Computed values

| compound | space group | system | functional | remark | result |
|---|---|---|---|---|---|
| theta-Al2O3 | - | Al-vacancy-assisted migration of Al-site Hf, path: the lowest for long-range travel along one line, charge -2 | r2SCAN | a rival form or path lies close; not checked against measurements | E_m(ΔV/V_0 = -1.5%, hydrostatic strain) 2.542 eV; E_m(ΔV/V_0 = +1.5%, hydrostatic strain) 2.543 eV; migration energy at -2% biaxial strain in the (001) plane 2.392 eV; migration energy at +2% biaxial strain in the (001) plane 2.610 eV; migration energy at -1% strain under uniaxial stress along [100] 2.539 eV; migration energy at +1% strain under uniaxial stress along [100] 2.550 eV |
| short-circuited NiSi2(001)/HfO2(001)/NiSi2(001) capacitor with a ferroelectric Pca2_1 film and Si-terminated electrodes | - | 8 cation planes thick, fluorite-type NiSi2 strained to fit the film, abrupt single-domain model, polarization counted from cubic fluorite | self-consistent HSE06 on r2SCAN+rVV10 geometries | not checked against measurements; the electrode is strained by up to 6.7%; an electrode reconstructed; a hybrid is unreliable in the metal | internal electric field along the film normal (positive along the polarization) -1.8 MV/cm |
| Ni(N,N,N',N'-tetramethylethylenediamine)Cl2* + AlCl3* → Ni(N,N,N',N'-tetramethylethylenediamine)Cl* + AlCl4* on Al-terminated Ni2Al3(10-11) | - | tmeda: tetramethylethylenediamine | rev-vdW-DF2 | this method missed its lab check; the path may rise further; a much lower path may exist; only an estimate, as no saddle converged | activation barrier with respect to the separately adsorbed reactants 1.53 eV |
| HfO2 on In3GaZn2O8 (both amorphous) | - | O atom (bonded to 1 Zn at 1.98 Å, 1 Hf at 2.01 Å and 1 In at 2.11 Å; 6.5 Å from the defect's centre; 0.7 Å into the amorphous In3GaZn2O8 from the interface) at an O vacancy with added 2 H (charge +4; 0.3 Å into the amorphous In3GaZn2O8 from the interface) in a stack | r2SCAN ΔSCF on HSE06 geometries | atoms' shifts narrowly missed their lab check; one small model of the interface; includes a wider rearrangement of the stack; the passivant doesn't stay bonded at the defect | O 1s BE shift (reference: mean peak position inside the amorphous In3GaZn2O8, defect absent) 0.43 eV |
| Si0.5Ge0.5(100)-(2×1) with Cl-capped dimers (one Cl per dimer atom) and adsorbed ClF3 | - | coverage 0.82 per nm², reacted: split into Cl (on Si) and 3 × F (on Si), 3 Cl-F bonds opened | rev-vdW-DF2//r2SCAN+rVV10 | not checked against measurements; one random arrangement of the alloy; other products may be lower | reactive adsorption energy relative to the gas-phase molecule (negative = exothermic) -9.76 eV |
| C | Fd-3m | Na on C's site, charge -2, spin 1/2, about C3v symmetry, nucleus: C with 3 C at 1.46 Å and 1 Na at 1.91 Å, 3.15 Å from the atom with the most spin, mean of 3 alike | PBEsol on HSE06 geometries | not a gapped ground state in this method | isotropic ¹³C hyperfine coupling constant 15.0 MHz; ¹³C anisotropic hyperfine parameter b (A∥ = a + 2b) 14.6 MHz; local spin population from Voronoi analysis 0.120 electrons |
| Al1 N1 | - | Na_Al defect, charge -1, spin 1/2, about Cs symmetry, nucleus: N with 4 Al at 1.88 to 1.90 Å, 2.83 Å from the atom with the most spin, mean of 2 alike | r2SCAN on HSE06 geometries | - | e²Qq/h (¹⁴N) -0.08 MHz; local spin population from Voronoi analysis 0.050 electrons |
| GaN(10-10) with each surface Ga terminated by one F and each surface N by one H | - | etch step *GaF + *NH + HCl(g) → *GaF-Cl + *NH-H (HCl splitting its H-Cl bond over GaF and NH), 0.99 nm² cell | transition-state theory on HSE06-D3(BJ)//r2SCAN+rVV10 | not checked against measurements | log₁₀ of the barrier-crossing rate (s⁻¹ per free site) from the gas phase at 25 °C and 1 Torr -23.5; log₁₀ of the barrier-crossing rate (s⁻¹ per free site) from the gas phase at 250 °C and 1 Torr -12.5; log₁₀ of the barrier-crossing rate (s⁻¹ per free site) from the gas phase at 600 °C and 1 Torr -6.5; log₁₀[k(25 °C)/s⁻¹] for reaction from the adsorbed complex -21.7; log₁₀[k(250 °C)/s⁻¹] for reaction from the adsorbed complex -7.6; log₁₀[k(600 °C)/s⁻¹] for reaction from the adsorbed complex -0.1 |
| amorphous InZnO_x (In/Zn = 1/5) | - | O atom (bonded to 1 In and 3 Zn at 1.94 to 2.13 Å), defect-free, quenched sample 4 | HSE06 on r2SCAN geometries | such values missed their lab check; a learned potential made the glass | ¹⁷O quadrupolar coupling constant C_Q 1.79 MHz |
| adsorbed layer of atomic oxygen on the Si-terminated Mo3Si(110) surface | - | 10.3 O atoms/nm² | RPBE on rescaled rev-vdW-DF2 geometries | the same calculation in rev-vdW-DF2 missed its lab check on pure metals | average adsorption energy per O atom relative to H2O(g) − H2(g), negative if exothermic -0.40 eV |
| amorphous GaZnO_x (Ga/Zn = 2/1) | - | O atom (bonded to 1 Ga and 2 Zn; 3.95 Å from the defect) at interstitial H (charge +1; as a hydroxyl; nearest metals Ga at 2.3 Å, Zn at 2.6 Å, Zn at 2.6 Å, Ga at 3.1 Å and Zn at 3.1 Å) | r2SCAN | such values missed their lab check; a learned potential made the glass | ¹⁷O quadrupolar coupling constant C_Q 6.12 MHz; asymmetry parameter of the nuclear quadrupole interaction 0.37 |
| B diffusion into the Si/Ti-terminated Ti5Si3(0001) surface | - | 2.1 B atoms/nm², from its most stable site up to 2.15 Å deep to that 2.15 to 4.3 Å deep | BEEF-vdW + harmonic transition-state theory on rescaled rev-vdW-DF2 geometries and vibrations | not checked against measurements | log₁₀[k(200 °C)/s⁻¹] -23.2; log₁₀[k(300 °C)/s⁻¹] -16.8; log₁₀[k(400 °C)/s⁻¹] -12.4 |
| single H trapped in an O vacancy in amorphous In2O3 (150-atom models) | - | charge -1, with H bonded to In at 1.92 Å, In at 1.97 Å, and 2.58 Å from the nearest O | r2SCAN | a learned potential made the glass; this method's wavenumbers just missed their lab check | wavenumber of the stiffest harmonic H mode 1310 cm⁻¹; Bader charge on H -0.52 e |
| fluorinated MgO(111) holding 13.1 bridging F and 1.1 adsorbed HF, both per nm² | - | reaction HF(g) → HF(surface, split or whole), 0.92 nm² cell | RPBE//r2SCAN+rVV10 | not checked against measurements | avg. reaction energy, zero to current coverage -0.02 eV |
| the aqueous cleavage of the Si-N bond of SiF3-NHSiH3 (a cluster model of silicon nitride) by HF | - | 4 further explicit waters, etchant at 1 mol/L, associative path | ωB97M-V/SMD//B3LYP-D4 | this method missed its lab check | ΔE(IM3, adduct) relative to separated reactants -133.3 kJ/mol; electronic energy of the fourth transition state relative to the separated reactants (Si-N breaks and H transfer) -76.6 kJ/mol; electronic energy of the post-reactive complex measured from the reactants at infinite separation -130.3 kJ/mol |
| gas-phase reaction Al(CH3)Br2 → Al(CH3)Br + Br | - | - | a collision-limit estimate on r2SCAN-D4//PBE0-D3(BJ) with Lindemann falloff | not checked against measurements | log₁₀ k_ub (s⁻¹), upper bound at T = 300 °C and p(N2) = 100 Pa -21.4 |
| C_O + H near the interface of amorphous HfO2 on amorphous InGa3Zn2O8 | - | 0.1 Å into the amorphous HfO2 from interface 1 | HSE06 | one site in one model; its depth differs with its charge; this method missed its lab check | C-13 A_iso for the atom with the most unpaired spin in the +2 charge state 38.3 MHz |
| gaseous Co(CO)(NO)(thf)⁺ | - | doublet, cation of: carbonyl(nitrosyl)(tetrahydrofuran)cobalt | ωB97X-D3(BJ) | - | Co Hirshfeld charge 0.33 e; total Hirshfeld charge of the carbon monoxide ligand 0.19 e; q_H(NO) 0.09 e; net Hirshfeld charge of the tetrahydrofuran ligand 0.39 e; Hirshfeld spin population ρ_spin(Co) 1.89; Hirshfeld N_α − N_β for the carbonyl ligand 0.00 |
| Si0.5Ge0.5 grown pseudomorphically on Si(001) | - | Si atom (bonded to 2 Ge at 2.39 Å and 1 Si at 2.48 Å; 2.0 Å from the defect's centre; 4.9 Å into the Si0.5Ge0.5 from the interface) at a Si vacancy (charge 0; 3.5 Å into the Si0.5Ge0.5 from the interface) in a stack | HSE06 ΔSCF | atoms' shifts narrowly missed their lab check; one small model of the interface; the frozen core made Si's shifts 12% too large in test molecules | Si 2p binding energy minus its average over interior sites of the Si0.5Ge0.5 without the defect 0.14 eV |
| 6L MoS2 (AbA/BcB/CaC/AbA/CaC/AbA) | - | sites lettered from the bottom, anions in capitals | r2SCAN+rVV10 | - | van der Waals gap between the facing atomic planes of layers 1 and 2 from the bottom 3.103 angstrom; van der Waals gap between the facing atomic planes of layers 2 and 3 from the bottom 3.094 angstrom; van der Waals gap between the facing atomic planes of layers 3 and 4 from the bottom 3.093 angstrom; van der Waals gap between the facing atomic planes of layers 4 and 5 from the bottom 3.096 angstrom; van der Waals gap between the facing atomic planes of layers 5 and 6 from the bottom 3.105 angstrom |
| the reaction Ta(CH3)3Cl2* → Ta(CH3)3Cl* + Cl* on Al-terminated Al3Ta(110) precovered with 17.2 Al per nm² | - | 1.4 nm² cell | RPBE//rev-vdW-DF2 | - | apparent activation barrier, referenced to the gas-phase reactant 0.97 eV |
| substrate-free HfO2 film 6 cation layers thick, cut parallel to the (001) plane of the monoclinic P21/c crystal | - | 2×1 cell, bare, doped with 1 Zr for Hf per 53 Å² cell, dopants in the middle layers | one-shot HSE06 on r2SCAN+rVV10 orbitals and geometries | not checked against measurements | solution energy (taking up monoclinic ZrO2 and giving off monoclinic HfO2) -0.001 eV per Zr |
| the gas-phase reaction LaCp2(hmds) → LaCp2 + hmds | - | hmds: bis(trimethylsilyl)amido | a collision-limit estimate on PBE0-D3(BJ) | not checked against measurements | log10(k∞,max/s⁻¹) at 200 °C -27.5; log10(k∞,max/s⁻¹) at 300 °C -18.7; log10(k∞,max/s⁻¹) at 400 °C -12.6 |
| monoclinic ZrO2 | P21/c | Ca on Zr's site next to Cl on O's site, charge 0, spin 1/2, on the O site with 3 Zr at a mean 2.09 Å, about C1 symmetry, nucleus: O with 2 Zr at 2.13 to 2.22 Å, 1 Ca at 2.31 Å, 1 Cl at 2.43 Å and 1 O at 2.44 Å, with the most spin | r2SCAN on HSE06 geometries | this charge is never the stable one | ¹⁷O nuclear quadrupole coupling e²Qq/h -11.7 MHz; local spin population from Voronoi analysis 0.689 electrons |